| Crystal | Symmetry | Functional | Remark | Bulk elastic modulus [GPa] |
|---|---|---|---|---|
| CuNiV<sub>2</sub>O<sub>7</sub> | Cc | DFT-PBEsol | - | 90 |
| NiAl<sub>5</sub> | P-3m1 | MEAM (force field) | - | 91 |
| YCuSTe | P21/c | DFT-PBEsol | - | 74 |
| Ta5Co | C2/m | MACE-MPA-0 (machine-learned potential) | - | 202 |
| YRhCd<sub>4</sub> | F-43m | DFT-PBEsol | - | 98 |
| Mn<sub>2</sub>Pt<sub>6</sub>Ni | Fmmm | PET-OMat-S (machine-learned potential) | not the ground state | 160 |
| HfCl<sub>2</sub>Br<sub>2</sub> | P2/c | PET-MAD-S 1.6+D3(BJ) (machine-learned potential) | - | 13 |
| WMoGe<sub>2</sub>Si<sub>2</sub> | P4/mmm | DFT-PBEsol | - | 205 |